compound	space group	method	result
Be4CuLi	P63mc	r²SCAN	ΔEf -0.05 eV per atom
Be2Li10O7	P-1	GGA-PBE	cell volume per atom 8.4 A^3/atom